First-principles data

Formula & Space group & Theory & CBM effective mass [m₀] \\
\hline
K2SrCdBiSb & I212121 & r2SCAN & 0.10 \\